Simulation summary

the reaction CHNH2* → CHNH* + H* on Cu(111) by rev-vdW-DF2 → stretched N-H bond length in the TS geometry (bond breaking) 1.63 angstrom, ν_imag of the transition state (magnitude, slab frozen) 1007 cm⁻¹, Q_ads^TS (Bader, net) -0.28 e, zero-point energy correction to the forward activation energy -0.23 eV
wurtzite AlN (space group P63mc), Li on Al's site next to Ti on Al's site, in its lowest form at each charge by DD-r2SCAN (remark: not checked against measurements) → (-2/-1) thermodynamic transition level above the valence band edge 4.98 eV, pressure coefficient of the (-1/-2) transition level relative to the valence band maximum 19 meV/GPa, shift per unit pressure of the (-1/-2) trap depth measured from the conduction band edge, EC − ET 25 meV/GPa
gaseous TaF4(NHMe2), name: (dimethylamine)tetrafluorotantalum by ωB97M-V//ωB97X-D3(BJ) (remark: not checked against measurements) → first adiabatic ionization energy 6.26 eV
bare RuAl(110) surface, F atom (bonded to Al and Ru of the surface) of reacted SiF4 (split into F3Si (on Ru) and F (on Al and Ru)), coverage 1.00 × 10¹⁴ cm⁻² by r2SCAN ΔSCF on r2SCAN+rVV10 geometries (remark: not checked against measurements; other products may be lower) → F 1s binding energy shift relative to F bonded to Si in gas-phase SiF4 (work function of the adsorbate-free surface added) -5.57 eV, F 1s CLS in the initial-state approximation, relative to F bonded to Si in gas-phase SiF4, after addition of the adsorbate-free slab's work function -1.11 eV, final-state component ΔE_final of the F 1s shift from F bonded to Si in SiF4 gas, after addition of the work function of the surface without adsorbate -4.46 eV